Simulation summary

formula  space group  system  observed  method  result
rhombohedral GeTe  -  -  optical gap 0.8 eV (crystalline, approximate absorption edge, probably Burstein-shifted above the true gap)  QSGW with the vertex  fundamental gap from vertex-corrected quasiparticle self-consistent GW 0.76 eV; E_g^dir (QSGW + vertex) 1.11 eV
rhombohedral Fe12Rh intermetallic  R-3  (21-31)-oriented surface  -  r2SCAN  surface formation energy 2.55 J/m²